compound	space group	observed	theory	theoretical band gap [eV]
monoclinic RbIBr2	C2/m	-	hybrid DFT (HSE06)	2.7
monoclinic Rb2AuNbS4	P2_1/m	-	an optimally tuned hybrid with spin-orbit coupling	2.9
orthorhombic RbLiCl2	Cmcm	-	hybrid DFT (HSE06)	6.6
trigonal Ge2(BO3)I	P321	-	hybrid DFT (HSE06)	3.4
monoclinic Zr2HS3Br3	Cm	-	GW (G₀W₀@r2SCAN)	2.6
rhombohedral SrNiCuGe	R3m	-	DFT-PBEsol	0.0
orthorhombic Sc2SeSI2	Pmm2	-	hybrid DFT (HSE06)	2.1
Lu2TeS2	Immm	-	hybrid DFT (HSE06)	2.5
orthorhombic MgTe2O5	Pbcn	-	hybrid DFT (HSE06)	3.4
monoclinic Rb2Hf3O7	P2/m	-	hybrid DFT (HSE06)	5.8
CsAu	Pm-3m	optical gap = 2.6 eV (CsCl type, 298 K)	QSGW	2.7
orthorhombic NaAgF2	Pmmn	-	DFT (r2SCAN)	1.9
tetragonal Fr2Ba2AsP	P4mm	-	r2SCAN+rVV10	1.1
trigonal SrMg2As2	P-3m1	-	evGW0	2.5
tetragonal LuPd2Au	I4/mmm	-	DFT (r2SCAN)	0.0
tetragonal Na3VO4	P-42_1c	-	DFT (r2SCAN)	4.4
cubic Zn4Be3Si3O12S	P-43n	-	hybrid DFT (HSE06)	5.8
orthorhombic HClO	Cmc2_1	-	r2SCAN+rVV10	2.5
KSi2P3	P-4m2	-	DFT (r2SCAN)	0.0
Na4ZnPCl3	P63/mmc	-	hybrid DFT (HSE06)	2.5
tetragonal Tl4SrV2O8	I4_1/a	-	an optimally tuned hybrid with spin-orbit coupling	3.9
monoclinic Tl3Cu3Ta2S8	C2	-	hybrid DFT (HSE06)	2.7
orthorhombic BiAuO2	Cmcm	-	G0W0 with spin-orbit coupling	1.0
orthorhombic YScSe3	Cmcm	-	r2SCAN+D4	0.5
SrInON	R3m	-	DFT (r2SCAN)	1.5
orthorhombic In2IBr	Pmmn	-	r2SCAN+rVV10	1.1
K2In2SiS4	P21	-	hybrid DFT (HSE06)	2.4
LiSb(CO3)2	R-3	-	DD-r2SCANH with spin-orbit coupling	5.4
monoclinic AgBi(IO3)4	Cc	-	r2SCAN+rVV10	2.6
rhombohedral RbK(BrO3)2	R3m	-	hybrid DFT (HSE06)	5.3
hexagonal Sr3IrN3	P6_3/m	-	DFT (r2SCAN)	0.0
chalcopyrite CuGaS2	-	band gap = 2.4 eV	r2SCANh	2.0